{"formula": "Al replacing N in the TiN(001)/m-HfO2(010)/TiN(001) MIM stack", "case": "2.4 Å from the electrode surface plane at interface 1, coordinated by 5 Ti, 9.4×10¹³ cm⁻²", "xc": "LAK", "remark": "one site in one model; the defect moves or rebonds away from this site; only its sign was checked against measurements", "change in n-type Schottky barrier height, ΔSBH_n (positive with rising EWF) [eV]": 0.18}